Calculated properties

Crystal; Space group; Method; Result
TaV2Sn; #123; r²SCAN + SOC; "magnetic anisotropy constant -0.82 MJ/m³; magnetic anisotropy energy -0.17 meV per magnetic atom"
CrZnAl2; #123; r²SCAN + SOC; "magnetic anisotropy constant -0.059 MJ/m³; magnetic anisotropy energy -0.021 meV per magnetic atom"
V2Se3S; Pm; r²SCAN + SOC; "magnetic anisotropy constant 0.26 MJ/m³; magnetic anisotropy energy 0.095 meV per magnetic atom; magnetic anisotropy field 3.0 T; magnetic hardness parameter 2.62; bound on the energy product 9 kJ/m³"
Li5CrBr8; #65; r²SCAN + SOC; "magnetic anisotropy constant 0.0087 MJ/m³; magnetic anisotropy energy 0.018 meV per magnetic atom"
FePd2Cu2; #12; r²SCAN + SOC; magnetic anisotropy constant 0.018 MJ/m³
Ti4GeSe8; #166; r²SCAN + SOC; "magnetic anisotropy constant -0.12 MJ/m³; magnetic anisotropy energy -0.053 meV per magnetic atom"
La2Ni16In; R3m; r²SCAN + SOC; "magnetic anisotropy constant 0.43 MJ/m³; magnetic anisotropy energy 0.042 meV per magnetic atom; magnetic anisotropy field 3.7 T; magnetic hardness parameter 2.52; bound on the energy product 17 kJ/m³"
Li2EuHfF8; #82; r²SCAN + SOC; "magnetic anisotropy constant -0.30 MJ/m³; magnetic anisotropy energy -0.27 meV per magnetic atom"